Calculated properties

At the hybrid DFT (HSE06) level, the H–Mg complex (H$_{i}$–Mg$_{Al}$) in theta-alumina (charge -1, spin 1/2, on the Al site with 6 O at a mean 1.93 Å, about C1 symmetry, nucleus: O with 1 H at 1.43 Å, 2 Al at 1.75 to 1.87 Å and 1 Mg at 2.06 Å, 1.43 Å from the atom with the most spin) (remark: this charge is never the stable one) shows a p-projected spin magnetization within the atom's PAW sphere of 0.169 electrons.